[r2SCAN+rVV10] Al2Nb3C (space group P4132, no. 213): ρ = 6.44 g/cm^3, E_compound − E_competing phases = -24 meV/atom, atomisation energy per atom = 6.48 eV atom⁻¹, DOS at the Fermi level = 0.29 per eV per atom
[r2SCAN+rVV10] LiBaTeF (space group P4/nmm): ρ = 4.96 g/cm^3, E_compound − E_competing phases = 49 meV/atom, atomisation energy per atom = 4.42 eV atom⁻¹
[r²SCAN] Ca4SiTe2 (space group Cc, no. 9): heat of formation = -1.28 eV atom⁻¹
[r2SCAN+rVV10] AlK4Se3 (space group C2/m, no. 12), neutral V_Se center: total magnetic moment difference (cell with one vacancy minus perfect cell) = 0.00 μ_B
[r²SCAN] MgAl2SnN4 (space group I-4), (110) surface (remark: may be polar): surface energy = 2.30 J m-2
[r2SCAN+rVV10] Zn4Se3Cl2 (space group I-4m2): heat of formation = -1.01 eV atom⁻¹
[r2SCANh] SnMgAs2 (space group P-4m2, no. 115): theoretical direct gap E_g^dir = 0.78 eV, theoretical band gap with SOC = 0.69 eV, ρ = 4.45 g/cm^3, E_compound − E_competing phases = 21 meV/atom
[r2SCAN+U+rVV10] lanthanum cuprate (space group Cmce, no. 64), (100) slab: surface energy = 1.23 J m-2
[r²SCAN] Al3(CN2)3N (space group R3): volume per atom = 13.8 Å3/atom
[G0W0 with spin-orbit coupling] Mg4PoSe3 (space group P-3m1, no. 164): theoretical band gap = 0.90 eV
[r2SCAN+rVV10] DyNaO2 (space group R-3m, no. 166): m*_DOS,e = 0.85 m0, density of states effective mass of holes m_dh = 9.49 m0, minimum energy separation to the next conduction band for states near the CBM = 1.90 eV, electron effective mass in the lightest direction = 0.59 m0, electron effective mass in the heaviest direction = 0.74 m0, absolute CBM offset between spin channels = 0.00 eV
[RPBE] Be2Fe (space group Fd-3m, no. 227), (111) slab (remark: on the Fe side of (111), next to Be and Fe): activation barrier E_a for dissociating gaseous N2 on the surface, calculated with the RPBE functional = 0.44 eV, RPBE activation energy for N2* dissociation = 0.86 eV, transition-state energy E_TS for dissociative adsorption of N2 with the RPBE functional = 0.44 eV, RPBE energy of N2 fragments coadsorbed on neighboring sites = -0.40 eV
[GGA-PBEsol] strontium nitrate (space group Pa-3, no. 205), (111) slab: ionization energy = 7.59 eV
[r²SCAN] V3LaO9 (space group P21/m, no. 11): ρ = 4.19 g/cm^3, E_compound − E_competing phases = 15 meV/atom, atomisation energy per atom = 6.18 eV atom⁻¹
[r2SCAN+rVV10] ordered In0.25Al0.75Sb (space group I-42m, no. 121), (102) slab: surface energy = 0.70 J m-2
[r²SCAN] Ca7Bi2S10 (space group P1), neutral S vacancy: total magnetic moment difference (cell with one vacancy minus perfect cell) = 0.00 μ_B
[r²SCAN] Nb31C32 (space group Pm-3m, no. 221): heat of formation = -0.57 eV atom⁻¹
[r2SCAN+rVV10] Li2ZnSiTe2Se2 (space group Pc): heat of formation = -0.77 eV atom⁻¹
[r2SCAN+rVV10] MgLa2SiN4 (space group P21/m, no. 11): volume per atom = 13.7 Å3/atom
[r2SCAN+U] AgFe(CO3)(SeO3) (space group R3): theoretical band gap = 2.04 eV
[r²SCAN] Bi2Pb2Cu (space group P4bm, no. 100), (100) slab: surface energy = 0.29 J m-2
[r²SCAN] Sc5Ir4Ga (space group Cmmm), (061) surface: surface energy = 1.91 J m-2
[a learned potential, on a structure that the potential relaxed and DFT didn't] Cu4AsTe5 (space group Pmmn, no. 59): mean atomic volume of the structure optimised with a machine-learned potential and not with DFT = 22.68 Å3/atom, ΔE_f with both energy and relaxation from an ML potential instead of DFT = 0.073 eV atom⁻¹, ML-potential decomposition energy (negative if stable, structure relaxed by the potential and not by DFT) = 155 meV/atom
[r²SCAN] WTa2S6 (space group C2/m, no. 12): magnetic moment = 0.00 μB per atom